| formula | symmetry | case | experiment | functional | result |
|---|---|---|---|---|---|
| δ-MoN | P6_3mc | - | a = 5.725, c = 5.608 Å (hexagonal, superstructure cell with doubled axes) | DFT (PBE) | unit-cell edge length a 5.739 Å; cell parameter along the c axis 5.666 Å |
| Al2Ga2PSb3 | R3m | neutral phosphorus vacancy (V(P)), simulation box of 32 atoms | - | DFT-LDA | density of states within about 0.4 eV of the Fermi energy 0.152 states/eV per atom |